First-principles data

Li₃RaBa₂Y₂BiO₉ in C222₁ | DFT-r2SCAN | ρ_calc: 6.38 g/cc | energy above the lowest-energy combination of other phases: 37 meV atom⁻¹ | cohesive energy: 5.25 eV atom⁻¹